Computed values

With TASK on r2SCAN geometries, we obtain for InGaZnO4 (space group R3m) doped with 3.1×10²¹ cm⁻³ Lu on 25% of the Zn sites (crystal with Ga and Zn in separate layers, periodic array of neutral dopants, at the undoped r2SCAN lattice, no spin-orbit coupling) (remark: not checked against measurements) a number of free electrons per dopant of 1.

With LAK on r2SCAN geometries, we obtain for Fd-3m Si_(1−x)Sb_x with x = 0.781% (3.9×10²⁰ substitutional Sb atoms per cm³) (periodic array of neutral dopants, at the undoped r2SCAN lattice, no spin-orbit coupling) (remark: not checked against measurements) a number of free electrons per dopant of 1.

With HSE06 on r2SCAN geometries, we obtain for Te-substituted InP (F-43m, P-site dopant fraction 6.25%, dopant concentration 1.2×10²¹ cm⁻³) (periodic array of neutral dopants, at the undoped r2SCAN+rVV10 lattice, no spin-orbit coupling) (remark: not checked against measurements) a number of free electrons per dopant of 1 and a calculated band gap of the undoped host of 1.389 eV.

Calculations on ZnO (P63mc) with Zr on 2.08% of the Zn sites (8.8×10²⁰ cm⁻³) (periodic array of neutral dopants, at the undoped r2SCAN lattice, no spin-orbit coupling) with LAK on r2SCAN geometries (remark: not checked against measurements) yield a number of free electrons per dopant of 2.